Y3Cu9Al2 (C2/m), neutral Al_Cu defect (10-fold site), 28-atom supercell by r2SCAN => mean outward relaxation of the nearest neighbours around the defect 0.038 Å, displacement d_max of the most displaced host atom 0.118 Å
rhombohedral double perovskite Ba2BiTaO6, Al_Ta defect, site fraction 1/4 by r2SCAN+rVV10 => energy of substitution 3.93 eV
Ba2Cu4SnSb3 (P-4m2), neutral B interstitial, 30-atom cell, from the pure elements by r2SCAN+D3(BJ)-ATM => defect formation enthalpy ΔHf 2.36 eV
Pt5Ni4 (I4/mmm), (110) surface, 5.7 Å film by r2SCAN => vacuum work function 5.32 eV